Computed values

Compound	Space group	Method	Remark	Result
LiHf3Re2	P4/nmm	DFT-r2SCAN	-	net spin moment 0.0 μB/atom
cubic NaCl (110) on rhombohedral NdAlO3 (10-14), lattice match 2	-	r²SCAN+rVV10	-	ideal work of separation (W_sep) 0.653 J/m2; shortest distance across the interface 2.19 angstrom; interface dipole Δ -1.15 eV
tetragonal CrO2 (100) on cubic TmTl (110)	-	r²SCAN+rVV10	-	ideal work of separation (W_sep) 4.40 J/m2; shortest distance across the interface 2.03 angstrom; contact potential 2.50 eV
Fm-3m KCl(100) on Fm-3m BaTe(100)	-	r²SCAN+rVV10	-	ideal work of separation (W_sep) 0.246 J/m2; shortest distance across the interface 3.41 angstrom; interface dipole Δ -0.523 eV
cubic ZnSe (110) on cubic Ba2MgWO6 (110)	-	r²SCAN+rVV10	-	ideal work of separation (W_sep) 0.652 J/m2; shortest distance across the interface 1.96 angstrom; interface dipole Δ 1.14 eV
HgZnS (Hg content 62.5%)/ZnSSe (Se content 68.75%) heterostructure on ZnS0.5625Se0.4375(001)	-	HSE06+SOC	-	CBM of ZnS0.3125Se0.6875 relative to Hg0.625Zn0.375S 1.46 eV; VBM of Hg0.625Zn0.375S relative to ZnS0.3125Se0.6875 -0.0527 eV; calculated E_g(Hg0.625Zn0.375S) 1.16 eV; calculated E_g(ZnS0.3125Se0.6875) 2.56 eV
P63mc PbI2(0001) [4H polytype] on Pnnm InS(010)	-	r²SCAN+rVV10 with HSE06 band edges	-	VBM of PbI2 relative to InS 0.185 eV; CBM of PbI2 relative to InS 0.496 eV
cubic PbTiO3 (100) with a tetragonal Si3Ge (110) [diamond structure (100)] overlayer	-	r²SCAN+rVV10 with HSE06 band edges	-	VBM of Si3Ge relative to PbTiO3 2.08 eV; CBM of Si3Ge relative to PbTiO3 0.199 eV
Sr2BeSi2O7	P42/mnm	DFT-r2SCAN	-	misfit strain for the best symmetry-preserving match to Si(001) 2.2 %; misfit strain for the best simple symmetry-preserving match to Si(001) 2.2 %; misfit strain for the best simple lattice match to Si(001) 2.2 %
orthorhombic CsPbBr3 (010) with a hexagonal PrBr3 (10-11) overlayer	-	r²SCAN+rVV10 with HSE06 band edges	4f levels left out	VBM of PrBr3 relative to CsPbBr3 -1.44 eV; CBM of PrBr3 relative to CsPbBr3 1.21 eV
cubic Co2MnSi (111)/cubic HgF2 (111) interface	-	r²SCAN+rVV10 with HSE06 band edges	this method failed a lab check: a barrier's change between two metals on one substrate	E_c − E_F at the interface -0.166 eV; E_F − E_v at the interface 2.65 eV
hexagonal Ti2GaC (0001)/orthorhombic AlGaN2 (010) [wurtzite (10-10)] interface	-	r²SCAN+rVV10 with HSE06 band edges	this method failed a lab check: a barrier's change between two metals on one substrate	E_c − E_F at the interface 1.60 eV; E_F − E_v at the interface 2.79 eV
Bi in Cu at 750 K	-	DFT-r2SCAN	-	Gibbs free energy of grain boundary segregation -1.03 eV; lowest site segregation energy ΔE_seg -1.52 eV; volume increase per atom of solute in solid solution 16.3 Å3
cubic KF (100) on rhombohedral RbNdO2 (10-14)	-	r²SCAN+rVV10	-	ideal work of separation (W_sep) 0.812 J/m2; shortest distance across the interface 2.56 angstrom; interface dipole Δ -0.318 eV
cubic Mo (100) on cubic NaCl (100)	-	r²SCAN+rVV10	this method failed a lab check: work of separation	ideal work of separation (W_sep) 0.532 J/m2
V6C2N	P-31m	r²SCAN+rVV10	-	volume 11 Å3/atom